DFT results

According to r²SCAN, substitutional C on the O site complexed with substitutional Ga on the In site in bixbyite In2O3 (remark: C_O–Ga_In(+6) may not be converged; C_O(+6) may not be converged) has an Eb ((C_O–Ga_In)^{6+} from C_O^{6+} + Ga_In^{0}, energy released on pairing) of 1.67 eV.
According to r²SCAN, a (110)-oriented surface of CaScO(AsO4) (No. 15) (outermost layer O, subsurface CaOAs) has a direction-averaged surface stress (tensile positive) of 1.2 N/m.